Calculated properties

Ta2NbSbO10 [Cm] was studied in PBEsol, where its mean distance between the antimony site and the 5 closest atoms equals 1.964 angstrom.
Within r2SCAN, MgSb2O6 [C2/m] is found to have a mean distance between the antimony site and the 5 closest atoms of 1.969 angstrom.